DFT results

We ran r²SCAN on HLaMgSn [P-6m2] and found that its net magnetic moment is 0.00 μB per atom.